Computed values

Formula; Space group; Case; Method; Remark; H···O distance to the nearest acceptor that the O–H bond points toward [Å]; Oxygen–oxygen distance from the donor to the closest acceptor that its O–H bond points towards [Å]; O–H···O bond angle for the closest acceptor that O–H points towards [deg]
antiferrodistortive O3SrTi; -; H–Mg complex (H_{i}–Mg_{Ti}), charge -1, Cs symmetry, atom: the defect's H, with 1 O, 1 Mg and 2 Sr as neighbours; r²SCAN; the perfect host has unstable modes in r2SCAN; 1.85; 2.7; 145
Cu2O; Pn-3m, #224; H–vacancy complex (H_{i}–Vac_{Cu}), charge 0, C3v symmetry, atom: the defect's H, with 1 O as neighbours; r²SCAN; may depend on the cell's size and k-points; 1.57; 2.6; 180